Computed values

Within HSE06 on r2SCAN geometries, an H atom (neighbours Ga at 1.80 Å (which has 4 O), In at 2.04 Å (5 O), In at 2.25 Å (4 O); nearest O at 2.38 and 2.40 Å) at an O vacancy holding one H (charge +1; as H on metal; the missing O was bonded to 2 In and 1 Ga; nearest metals Ga at 1.8 Å, In at 2.1 Å, In at 2.2 Å, Ga at 3.1 Å and Ga at 3.2 Å) in amorphous phase of In-Ga-Zn-O with 1:3:2 cation stoichiometry (remark: such values missed their lab check, which had only other elements; a learned potential made the glass) is found to have a ²H quadrupole coupling constant C_Q of -0.033 MHz and a quadrupolar asymmetry parameter η_Q of 0.54.

An H atom (of a hydroxyl; nearest O at 0.968 and 2.64 Å; its O has Ga at 2.03 Å (which has 5 O), In at 2.26 Å (6 O), Zn at 2.38 Å (5 O)) at interstitial H (charge +1; as a hydroxyl; nearest metals Ga at 2.5 Å, Zn at 2.7 Å, Zn at 2.7 Å, In at 2.8 Å and Zn at 2.8 Å) in a-InGaZnO4 (cooling rate 3 K/ps) was studied in HSE06 on r2SCAN geometries (remark: such values missed their lab check, which had only other elements; a learned potential made the glass), where its ²H quadrupole coupling constant C_Q equals 0.301 MHz and its quadrupolar asymmetry parameter η_Q equals 0.02.

An H atom (neighbours In at 1.90 Å (which has 4 O), In at 2.12 Å (5 O); nearest O at 2.78 and 2.99 Å) at an O vacancy holding one H (charge +1; as H on metal; the missing O was bonded to 3 In; nearest metals In at 2.1 Å, In at 2.2 Å, In at 2.3 Å, In at 3.5 Å and In at 3.8 Å) in amorphous In-Ga-Zn oxide (In:Ga:Zn = 10:1:1) was studied in HSE06 on r2SCAN geometries (remark: such values missed their lab check, which had only other elements; a learned potential made the glass), where its ²H quadrupole coupling constant C_Q equals 0.044 MHz and its quadrupolar asymmetry parameter η_Q equals 0.36.

Within DFT-r2SCAN, an H atom (neighbours In at 1.92 Å (which has 5 O), In at 2.02 Å (5 O), In at 2.34 Å (5 O); nearest O at 2.64 and 2.82 Å) at an O vacancy holding one H (charge +1; as H on metal; the missing O was bonded to 3 In; nearest metals In at 2.0 Å, In at 2.0 Å, In at 2.2 Å, Ga at 3.5 Å and Zn at 3.7 Å) in amorphous phase of In-Ga-Zn-O with 3:1:2 cation stoichiometry (remark: such values missed their lab check, which had only other elements; a learned potential made the glass) is found to have a ²H quadrupole coupling constant C_Q of 0.043 MHz and a quadrupolar asymmetry parameter η_Q of 0.58.

Within DFT-r2SCAN, an H atom (of a hydroxyl; nearest O at 0.973 and 2.08 Å; its O has In at 2.07 Å (which has 6 O), In at 2.21 Å (4 O), In at 2.54 Å (7 O)) at interstitial H (charge -1; as a hydroxyl; nearest metals In at 2.4 Å, In at 2.5 Å, In at 2.8 Å, In at 2.9 Å and In at 2.9 Å) in amorphous In-Ga-Zn oxide (In:Ga:Zn = 4:1:1) (remark: such values missed their lab check, which had only other elements; a learned potential made the glass; it may ionize in a larger cell; metals trap two of the electrons, and in HSE06 such forms are almost never as stable as charge +1; includes a lasting rearrangement of the glass) is found to have a ²H quadrupole coupling constant C_Q of 0.273 MHz and a quadrupolar asymmetry parameter η_Q of 0.07.

Within DFT-r2SCAN, an H atom (of a hydroxyl; nearest O at 0.979 and 2.02 Å; its O has In at 2.10 Å (which has 4 O), In at 2.26 Å (6 O)) at interstitial H (charge +1; as a hydroxyl; nearest metals Zn at 2.5 Å, Zn at 2.6 Å, In at 2.6 Å, In at 2.6 Å and In at 2.8 Å) in amorphous phase of In-Ga-Zn-O with 5:1:6 cation stoichiometry (remark: such values missed their lab check, which had only other elements; a learned potential made the glass) is found to have a ²H quadrupole coupling constant C_Q of 0.257 MHz and a quadrupolar asymmetry parameter η_Q of 0.05.

An H atom (neighbours Ga at 1.65 Å (which has 3 O), In at 1.98 Å (5 O); nearest O at 2.62 and 2.73 Å) at an O vacancy holding one H (charge -1; as H on metal; the missing O was bonded to 2 In, 1 Ga and 1 Zn; nearest metals Ga at 2.0 Å, In at 2.2 Å, In at 2.2 Å, Zn at 2.3 Å and In at 3.4 Å) in amorphous phase of In-Ga-Zn-O with 5:1:3 cation stoichiometry was studied in LAK on r2SCAN geometries (remark: such values missed their lab check, which had only other elements; a learned potential made the glass; it may ionize in a larger cell; metals trap two of the electrons, and in HSE06 such forms are almost never as stable as charge +1), where its ²H quadrupole coupling constant C_Q equals 0.073 MHz and its quadrupolar asymmetry parameter η_Q equals 0.18.

An H atom (neighbours Ga at 1.62 Å (which has 3 O), In at 2.01 Å (5 O); nearest O at 2.75 and 2.76 Å) at an O vacancy holding one H (charge +1; as H on metal; the missing O was bonded to 1 In and 2 Ga; nearest metals Ga at 1.7 Å, In at 2.2 Å, Ga at 2.4 Å, Ga at 2.7 Å and Ga at 3.5 Å) in amorphous indium-gallium oxide (3:1 In:Ga) was studied in DFT-r2SCAN (remark: such values missed their lab check, which had only other elements; a learned potential made the glass), where its ²H quadrupole coupling constant C_Q equals 0.067 MHz and its quadrupolar asymmetry parameter η_Q equals 0.35.